Formula	Symmetry	Theory	Electronic permittivity	Refractive index	Birefringence	Reflectance below the gap	Electronic polarisability [Å³ per formula unit]
KO6Se2Y	No. 62	HSE	2.85	1.69	0.101	0.066	15.3